{"formula": "unsupported (100) nanosheet comprising 8 cationic layers of t-ZrO2 (P42/nmc)", "case": "indexing cell: 3.6 × 3.6 × 5.2 Å, adsorbates: none", "xc": "r²SCAN+rVV10", "remark": "this method missed its lab check; the film left that phase as it relaxed, and what it became depends on the search", "Δd_1,2/d_bulk (cation layers counted from the surface, average of both surfaces) [%]": -35.0, "Δd_2,3/d_bulk (cation layers counted from the surface, average of both surfaces) [%]": 37.7, "Δd_3,4/d_bulk (cation layers counted from the surface, average of both surfaces) [%]": -26.0, "Δd_4,5/d_bulk (cation layers counted from the surface, average of both surfaces) [%]": 30.9}